We ran DFT (r2SCAN) on MnAlGe (Amm2) and found that its average volume of manganese atoms by Bader partitioning is 14.8 Å³, its average volume of aluminum atoms by Bader partitioning is 10.9 Å³ and its average volume of germanium atoms by Bader partitioning is 22.6 Å³.
When BaAl2As2 (P21/c) is calculated with r2SCAN+rVV10, the heat of formation is -0.87 eV/atom.
When Ni2Zn3In (P6/mmm) is calculated with DFT (r2SCAN), the bare intraband plasma frequency ħω_p is 6.20 eV, the smallest eigenvalue of the unscreened plasma frequency tensor is 5.51 eV, the lowest-energy plasmon is 12.50 eV, the solar absorptance α_s (opaque) is 40 %, the visible light transmission (VLT) through a 10 nm film is 25 % and the hyperbolic bandwidth is 0.00 eV.
We ran DFT (r2SCAN) on Ac4PdO7 (C2/m) and found that its electron mass parallel to the b-axis is 0.19 m_0, its conduction-band effective mass at 6° from the a axis is 1.1 m_0 and its effective electron mass at 6° to the ab-plane normal is 13 m_0.
When La2Co3CuGe4 (P-4m2) is calculated with DFT (r2SCAN), the average volume per atom is 17.3 A^3/atom.
When CeCoCr2O8 (Cm) is calculated with hybrid DFT (HSE06), the computed band gap is 1.82 eV.
When AuCrF6 (R-3) is calculated with hybrid DFT (HSE06), the magnitude of the largest Cr magnetic moment within atomic spheres is 2.33 Bohr magnetons, the magnitude of the largest Au magnetic moment within atomic spheres is 1.06 Bohr magnetons and the magnitude of the largest F magnetic moment within atomic spheres is 0.11 Bohr magnetons.
When Cs4AuHF2 (P2/m) is calculated with r2SCAN+rVV10, the heat of formation is -1.55 eV/atom.
When Ba2ZnGa4Ge3 (P-4m2) is calculated with DFT (r2SCAN), the electric field gradient V_zz at Ba is -1.92 ×10²¹ V/m², the barium electric field gradient (EFG) asymmetry parameter is 0.96, the magnitude of C_Q(Ba) is 11.0 MHz, the Ba NQR frequency ν_NQR (highest line) is 6.29 MHz, the electric field gradient V_zz at Zn is -3.57 ×10²¹ V/m² and the zinc electric field gradient (EFG) asymmetry parameter is 0.00.
When Ba2NiGa (R3m) is calculated with r2SCAN+rVV10, the resistivity–mean free path product along the worst axis is 70.5 ×10⁻¹⁶ Ω m².
We ran DFT (r2SCAN) on FeCrO3 (R-3) and found that its average spin moment per Fe atom including induced moments is 4.71 Bohr magnetons and its average spin moment per Cr atom including induced moments is 2.72 Bohr magnetons.
When Sc4SnN3 (P63/mmc) is calculated with DFT (r2SCAN) (remark: metallic, and in good metals electrons carry most of the heat), the Pugh's ratio B/G is 1.37, the longitudinal sound velocity is 7.69 km/s, the S-wave velocity V_S is 4.68 km/s, the average acoustic velocity is 5.17 km/s, the Debye characteristic temperature is 637 K and the minimum lattice contribution to the thermal conductivity is 1.6 W/m·K.